First-principles data

| formula | case | method | remark | result |
|---|---|---|---|---|
| ZrO$_2$ (polar orthorhombic Pca2₁) doped with In on 12.5% of the cation sublattice and charge-balanced by vacancies on 3.12% of O sites | σ = 0, Zr$_{28}$In$_4$O$_{62}$ SQS (one configuration), lowest path found for P reversal of 32 f.u., no constraint on the path | PBEsol | not checked against measurements | polarization switching barrier 28.4 meV per formula unit |
| wurtzite Al$_{0.67}$Sc$_{0.33}$N co-doped with Mg (2.08% of cation sites) and Ti (2.08% of cation sites) | zero pressure, single Al$_{30}$Sc$_{16}$TiMgN$_{48}$ SQS realization, uniform (no nucleation or domain walls) switching through the layered hexagonal structure | PBEsol | not checked against measurements | polarization switching barrier 41.9 meV per formula unit; E$_{reversed}$ − E$_{initial}$ (dopants fixed in place) 5.9 meV per formula unit; P$_s$ = ΔP/2 along the c axis 105.8 μC cm⁻² |